First-principles data

compound, symmetry, method, remark, r2SCAN spin Hall conductivity with spin polarization parallel to the spin current [ħ/e S/cm]
CdBi2, Pa-3, "r2SCAN, intrinsic part, bands filled at 300 K", two meshes differ by 13, 10